Calculated properties

| Formula | Case | Theory | Remark | E_bind (E_F at Si VBM, relative to interstitial F at 6.6 Å depth in Si, positive = bound) [eV] | BE vs. interstitial F at depth 6.6 Å in Si (E_F at Si midgap, positive = bound) [eV] | E_bind w.r.t. interstitial F lying 6.6 Å into the Si (ε_F = E_CBM of Si, positive if exothermic) [eV] |
|---|---|---|---|---|---|---|
| F at an O vacancy near the interface of HfO2/SiO2 on Si(001) (structural model 2) | in the silicon, 0.0 Å away from interface 1 with SiO2, top (001) face | DFT-r2SCAN | one site in one model; not checked against measurements | 1.61 | 1.61 | 1.74 |